DFT results

According to HSE06 hybrid DFT, a neutral As-on-Al antisite (next to 1 N) in Al4NPAs2 in Pmm2 (32-atom cell) has a density of states within about 0.4 eV of the Fermi energy of 0.006 states/eV per atom.

At the WC level, the (100) surface of Y2Rh2Au in P4/mbm (3.6 Å film) (remark: doubtful: it includes the strain energy of another functional's geometry) shows a surface energy per unit area of 1.5 J/m^2.

According to DFT-LDA, monoclinic barium tin telluride BaSn₅Te₆ in C2/m has a computed minimum direct band gap of 0.485 eV.

According to WC, monoclinic Cd₃SSe₂ in Cc (remark: doubtful: it includes the strain energy of another functional's geometry) has a ΔHf of -0.6 eV atom⁻¹.

According to PBEsol+DMFT, ZrCr5MoP4 in Amm2 has a long-time d-shell moment in the paramagnet (maximum over sites) of 0.839 Bohr magnetons, a maximum short-time (τ = 0) d-shell moment of 2.123 Bohr magnetons and a mass enhancement factor of 1.601.

According to r2SCAN meta-GGA, Al substituting for Co in CoNiB in Fdd2 (1 in 8) has an a-axis length of 7.858 angstrom, a b lattice parameter of 9.322 angstrom, a c of 6.129 angstrom, an average distance from the impurity site to the 4 nearest atoms of 2.182 angstrom and a change in average atomic volume of 1.960 %.

At the rev-vdW-DF2 level, Sr substituting for Ba in Ruddlesden-Popper Ba2SnO4 in I4/mmm (1 in 10) (remark: doubtful: it includes the strain energy of another functional's geometry) shows a ΔE_sub of 0.1 eV.

At the DFT (PBEsol) level, CdHgZn3Se5 in Imm2 (remark: without LO-TO splitting) shows a highest phonon wavenumber at q = 0 (without LO–TO splitting) of 227 cm^-1.

According to PBEsol+DMFT, substitutional Mn on the Co site (MnCo) (site 2 of 9) in trigonal intermetallic Ir₅Co₉ in P3m1 (11.1% Mn) has a long-time d-shell moment in the paramagnet (maximum over sites) of 0.867 Bohr magnetons and a maximum short-time (τ = 0) d-shell moment of 2.139 Bohr magnetons.

According to PET-OMat-S (machine-learned potential), Hf2CSb in P63/mmc has a ΔHf of -0.8 eV atom⁻¹.

At the r2SCAN meta-GGA level, the (010) surface plane of orthorhombic molybdenum cobalt nickel silicide MoCoNi₂Si₅ in Imm2 (3.8 Å film) shows an E_vac − EF of 4.8 eV.

At the r2SCAN+SOC level, Ba4Zn in I4/m shows a computed electronic band gap of 0.0 eV.

According to DFT (PBEsol), the (100) surface plane of orthorhombic vanadium tungsten molybdenum germanide VWMoGe₆ in Fmm2 (7.0 Å film) has a surface energy per unit area of 1.9 J/m^2.

At the MACE-MPA-0 (machine-learned potential) level, substitutional Ni on the Cu site (NiCu) (site 2 of 2) in D0a AlCu₃ (1 in 24) shows a ΔE_sub of -0.3 eV.

At the HSE06 hybrid DFT level, hexagonal intermetallic CoPt₂ in P6̄2m (remark: doubtful: the run may have ended in a false, metastable or unconverged electronic or spin state) shows a density of states within about 0.4 eV of the Fermi energy of 0.384 states/eV per atom, a DOS spin polarization near EF of -40.44 % and a largest on-site spin moment of 2.506 Bohr magnetons.

According to DFT (PBEsol), HfPt2O6 in P-31m has a K0 of 225 GPa.